DFT results

| compound | case | theory | remark | vertical distance from the sheet midplane [Å] |
|---|---|---|---|---|
| one Pd atom on free-standing monolayer h-BN with a four-atom hole (one N and its three neighbours) whose 6 rim atoms each carry one H | where it lands | r²SCAN+rVV10 | this method missed its lab check | 1.96 |
| one Mo atom on free-standing pristine graphene | where it lands | r²SCAN+rVV10 | this method missed its lab check | 2.59 |